Calculated properties

[PET-OMat-S (machine-learned potential)] CoFe2Rh6Ti3 (C2/m): transverse speed of sound in a polycrystal = 3.005 km/s, elastic Debye temperature = 415.8 K
[HSE06 hybrid DFT] GaIr4MoRh2 (P4/mmm): transverse speed of sound in a polycrystal = 3.311 km/s, elastic Debye temperature = 455.0 K
[DFT (PBEsol)] As2BiK4Mg4Sb (I4mm): transverse speed of sound in a polycrystal = 2.186 km/s, elastic Debye temperature = 234.1 K
[PET-OMAD-S (machine-learned potential)] SSe3Ti5 (Cm): transverse speed of sound in a polycrystal = 3.055 km/s, elastic Debye temperature = 392.0 K
[HSE06 hybrid DFT] Bi2Cs2K2LiRb (R3m): transverse speed of sound in a polycrystal = 1.182 km/s, elastic Debye temperature = 111.2 K
[PET-OMAD-S (machine-learned potential)] BaCaGa10Sc8 (I4/mmm): transverse speed of sound in a polycrystal = 2.257 km/s, elastic Debye temperature = 278.5 K
[DFT (PBEsol)] Al3Mn (P42/mnm): transverse speed of sound in a polycrystal = 4.450 km/s, elastic Debye temperature = 584.3 K
[r2SCAN meta-GGA] Ga6La2Y (R-3m): transverse speed of sound in a polycrystal = 3.014 km/s, elastic Debye temperature = 348.7 K
[MACE-MPA-0 (machine-learned potential)] Ag5CuSc4 (Cmmm): transverse speed of sound in a polycrystal = 2.282 km/s, elastic Debye temperature = 284.2 K
[SevenNet-l3i5 (machine-learned potential)] CoCr12Nb4Ni3Ta4 (C2/m): transverse speed of sound in a polycrystal = 2.543 km/s, elastic Debye temperature = 356.4 K
[Stillinger-Weber (force field)] CdHg4S6Te4Zn5 (Cm): transverse speed of sound in a polycrystal = 2.016 km/s, elastic Debye temperature = 228.9 K
[r2SCAN meta-GGA] Cd3MgSe3Te (R3m): transverse speed of sound in a polycrystal = 1.731 km/s, elastic Debye temperature = 187.1 K
[DFT (PBEsol)] O7P2Sr2 (C2/m): transverse speed of sound in a polycrystal = 2.716 km/s, elastic Debye temperature = 371.9 K
[DFT (PBEsol)] Hg2MgSTe3Zn (Pm): transverse speed of sound in a polycrystal = 1.558 km/s, elastic Debye temperature = 167.9 K
[PET-OMat-S (machine-learned potential)] Ti2Co3NiSi2Ge2 (C2): transverse speed of sound in a polycrystal = 2.962 km/s, elastic Debye temperature = 416.4 K
[PET-OMat-S (machine-learned potential)] CaLa4MgZn6 (I4/mmm): transverse speed of sound in a polycrystal = 1.802 km/s, elastic Debye temperature = 204.7 K
[DFT (PBEsol)] CoCu6Ni (P3m1): transverse speed of sound in a polycrystal = 2.652 km/s, elastic Debye temperature = 397.7 K
[MACE-MPA-0 (machine-learned potential)] SeTe3Zr2 (Cm): transverse speed of sound in a polycrystal = 1.992 km/s, elastic Debye temperature = 223.4 K
[r2SCAN meta-GGA] Pd3TeSe3 (Cm): transverse speed of sound in a polycrystal = 1.713 km/s, elastic Debye temperature = 208.8 K
[PET-MAD-S 1.6 (machine-learned potential)] MgSc4Se8Zn (F-43m): transverse speed of sound in a polycrystal = 2.506 km/s, elastic Debye temperature = 287.8 K
[MACE-MPA-0 (machine-learned potential)] Cu4HfTe6Zr (Cm): transverse speed of sound in a polycrystal = 1.614 km/s, elastic Debye temperature = 181.1 K
[EAM (force field)] AgCu4Pt (C2/m) (remark: doubtful: it relaxed to a cell whose proportions differ from the given one's by over 8%): transverse speed of sound in a polycrystal = 1.516 km/s, elastic Debye temperature = 216.3 K
[PET-MAD-S 1.6 (machine-learned potential)] Cd4ZnHgSe5Te (Cm): transverse speed of sound in a polycrystal = 1.618 km/s, elastic Debye temperature = 176.5 K
[PET-OMat-S (machine-learned potential)] Cd4ZnSe4S (P1): transverse speed of sound in a polycrystal = 1.868 km/s, elastic Debye temperature = 206.1 K
[MEAM (force field)] Cr3FeCo8 (Cm): transverse speed of sound in a polycrystal = 2.647 km/s, elastic Debye temperature = 396.8 K
[PET-MAD-S 1.6 (machine-learned potential)] C7Hf4Nb2Ta (Cm): transverse speed of sound in a polycrystal = 3.840 km/s, elastic Debye temperature = 554.8 K
[MACE-MPA-0 (machine-learned potential)] Ir3RuS8 (R-3): transverse speed of sound in a polycrystal = 3.888 km/s, elastic Debye temperature = 515.0 K
[BEEF-vdW] Tl2O6BrCl (R3m): transverse speed of sound in a polycrystal = 1.094 km/s, elastic Debye temperature = 132.6 K
[DFT (PBEsol)] As3MgP (Pc): transverse speed of sound in a polycrystal = 2.586 km/s, elastic Debye temperature = 305.0 K
[GFN1-xTB (tight binding)] Ga8P2As4BiSb (I-42m): transverse speed of sound in a polycrystal = 2.236 km/s, elastic Debye temperature = 252.1 K
[r2SCAN meta-GGA] AsH3K3Na3P2 (R3): transverse speed of sound in a polycrystal = 2.189 km/s, elastic Debye temperature = 254.0 K
[PET-OMAD-S (machine-learned potential)] C4Nb3Ta (Pm-3m): transverse speed of sound in a polycrystal = 3.793 km/s, elastic Debye temperature = 566.2 K